Within rev-vdW-DF2, zinc-blende CuBr is found to have a ΔE(P4/nmm − this structure) of 0.008 eV per atom.